* tetragonal CuAlSnSe$_4$ (I$\bar{4}$, tetragonal), (001) biaxial strain, ε = -1%: PBEsol (remark: without LO-TO splitting) highest phonon wavenumber at q = 0 (without LO–TO splitting) 352 cm⁻¹
* monoclinic ScIn$_3$Se$_4$Te$_2$ (Cm, monoclinic): r²SCAN+D3(BJ) (remark: without LO-TO splitting) highest phonon wavenumber at q = 0 (without LO–TO splitting) 250 cm⁻¹
* trigonal LaGeTaO$_6$ (P$\bar{3}$1c, trigonal): r²SCAN+D3(BJ)-ATM (remark: without LO-TO splitting) highest phonon wavenumber at q = 0 (without LO–TO splitting) 764 cm⁻¹
* monoclinic ordered In$_{0.8}$Al$_{0.2}$Sb$_{0.6}$P$_{0.4}$ (Cm, monoclinic), (001) biaxial strain, ε = +1%: r2SCAN (remark: without LO-TO splitting) highest phonon wavenumber at q = 0 (without LO–TO splitting) 399 cm⁻¹